First-principles data

Compound; Case; Theory; Remark; Initial-state O 1s binding-energy shift (relative to its element's mean in the defect-free film) [eV]; Initial-state O 1s binding-energy shift (relative to the same atom without the defect) [eV]
amorphous indium zinc oxide with an atomic In:Zn ratio of 1:2; "O atom (bonded to 2 In and 2 Zn; 3.24 Å from the defect) at an O vacancy holding two H (charge 0; as two H on metals; the missing O was bonded to 2 In and 2 Zn; nearest metals Zn at 1.9 Å, In at 2.4 Å, Zn at 2.6 Å, In at 2.8 Å and Zn at 3.0 Å)"; DFT (r2SCAN); "not checked against measurements; a learned potential made the glass; with the core hole its sign may differ"; -0.20; 0.10
amorphous indium gallium oxide with an atomic In:Ga ratio of 1:5; "O atom (bonded to 3 Ga; 3.73 Å from the defect) at an O vacancy holding two H (charge 0; as two H on metals; the missing O was bonded to 3 Ga; nearest metals Ga at 2.0 Å, Ga at 2.1 Å, Ga at 2.5 Å, Ga at 3.4 Å and In at 3.5 Å)"; DFT (r2SCAN); "not checked against measurements; a learned potential made the glass; with the core hole its sign may differ"; 0.39; -0.06
amorphous gallium zinc oxide with an atomic Ga:Zn ratio of 2:1; "O atom (bonded to 3 Ga and 1 Zn; 3.75 Å from the defect) at interstitial H (charge -1; as a hydroxyl; nearest metals Ga at 2.5 Å, Zn at 2.5 Å, Zn at 2.5 Å, Zn at 2.6 Å and Ga at 2.7 Å)"; DFT (r2SCAN); "not checked against measurements; a learned potential made the glass; metals trap two of the electrons; includes a lasting rearrangement of the glass; without the cell's charged background, about 0.2 eV higher per unit of positive charge; with the core hole its sign may differ"; 0.29; 0.07
amorphous In-Ga-Zn oxide (In:Ga:Zn = 10:1:1); "O atom (bonded to 4 In; 3.34 Å from the defect) at interstitial H (charge -1; as a hydroxyl; nearest metals In at 2.6 Å, In at 2.6 Å, In at 2.8 Å, In at 2.9 Å and Zn at 2.9 Å)"; DFT (r2SCAN); "not checked against measurements; a learned potential made the glass; metals trap two of the electrons, and in HSE06 such forms are almost never as stable as charge +1; includes a lasting rearrangement of the glass; without the cell's charged background, about 0.2 eV higher per unit of positive charge; with the core hole its sign may differ"; -0.03; -0.11
a-InGaZnO (In:Ga:Zn = 2:1:2); "O atom (bonded to 1 In and 3 Zn; 3.45 Å from the defect) at interstitial H (charge -1; as a hydroxyl; nearest metals Zn at 2.5 Å, In at 2.8 Å, In at 3.0 Å, In at 3.1 Å and Zn at 3.2 Å)"; DFT (r2SCAN); "not checked against measurements; a learned potential made the glass; metals trap two of the electrons, and in HSE06 such forms are almost never as stable as charge +1; without the cell's charged background, about 0.2 eV higher per unit of positive charge; with the core hole its sign may differ"; 0.29; -0.19
amorphous indium gallium oxide with an atomic In:Ga ratio of 1:2; "O atom (bonded to 3 In; 3.58 Å from the defect) at an O vacancy (charge +2; the missing O was bonded to 2 In and 2 Ga; nearest metals Ga at 2.3 Å, In at 2.4 Å, Ga at 2.4 Å, In at 2.4 Å and Ga at 3.3 Å)"; DFT (r2SCAN); "not checked against measurements; a learned potential made the glass; without the cell's charged background, about 0.2 eV higher per unit of positive charge; with the core hole its sign may differ"; -0.08; 0.03
amorphous Ga2O3; "O atom (bonded to 3 Ga; 2.49 Å from the defect) at interstitial H (charge -1; as a hydroxyl; nearest metals Ga at 2.3 Å, Ga at 2.5 Å, Ga at 2.7 Å, Ga at 2.8 Å and Ga at 3.0 Å)"; DFT (r2SCAN); "not checked against measurements; a learned potential made the glass; metals trap two of the electrons; includes a lasting rearrangement of the glass; without the cell's charged background, about 0.2 eV higher per unit of positive charge; with the core hole its sign may differ"; -0.18; 0.23
amorphous gallium zinc oxide with an atomic Ga:Zn ratio of 1:2; "O atom (bonded to 1 Ga and 4 Zn; to 4 Zn without the defect; 3.32 Å from the defect) at an O vacancy (charge 0; the missing O was bonded to 4 Zn; nearest metals Zn at 1.5 Å, Zn at 1.6 Å, Zn at 1.9 Å, Zn at 2.2 Å and Zn at 3.1 Å)"; DFT (r2SCAN); "not checked against measurements; a learned potential made the glass; with the core hole its sign may differ"; 0.14; 0.04
amorphous indium zinc oxide with an atomic In:Zn ratio of 2:1; "O atom (bonded to 3 In and 1 Zn; 3.21 Å from the defect) at interstitial H (charge -1; as H on metal; nearest metals Zn at 1.6 Å, Zn at 2.2 Å, Zn at 2.7 Å, In at 2.8 Å and Zn at 3.0 Å)"; DFT (r2SCAN); "not checked against measurements; a learned potential made the glass; usually not the lowest form at this charge; includes a lasting rearrangement of the glass; without the cell's charged background, about 0.2 eV higher per unit of positive charge; with the core hole its sign may differ"; 0.15; 0.00
amorphous In-Ga-Zn oxide (In:Ga:Zn = 3:2:1); "O atom (bonded to 2 In and 1 Ga; 3.86 Å from the defect) at interstitial H (charge -1; as H on metal; nearest metals Zn at 1.7 Å, In at 2.0 Å, Ga at 3.0 Å, In at 3.3 Å and Zn at 3.4 Å)"; DFT (r2SCAN); "not checked against measurements; a learned potential made the glass; usually not the lowest form at this charge; includes a lasting rearrangement of the glass; without the cell's charged background, about 0.2 eV higher per unit of positive charge; with the core hole its sign may differ"; -0.23; 0.36
amorphous In-Zn oxide (In:Zn = 5:1); "O atom (bonded to 3 In and 1 Zn; 3.85 Å from the defect) at an O vacancy holding one H (charge +1; as H on metal; the missing O was bonded to 3 In; nearest metals In at 1.9 Å, In at 2.0 Å, In at 2.1 Å, Zn at 3.5 Å and In at 3.5 Å)"; DFT (r2SCAN); "not checked against measurements; a learned potential made the glass; without the cell's charged background, about 0.2 eV higher per unit of positive charge; with the core hole its sign may differ"; -0.04; -0.09
a-InGaZnO (In:Ga:Zn = 1:4:1); "O atom (bonded to 2 In and 1 Ga; 3.11 Å from the defect) at an O vacancy (charge +2; the missing O was bonded to 2 Ga and 1 Zn; nearest metals Ga at 2.0 Å, Ga at 2.3 Å, Ga at 2.6 Å, Zn at 2.7 Å and In at 3.4 Å)"; DFT (r2SCAN); "not checked against measurements; a learned potential made the glass; includes a lasting rearrangement of the glass; without the cell's charged background, about 0.2 eV higher per unit of positive charge; with the core hole its sign may differ"; 0.41; 0.28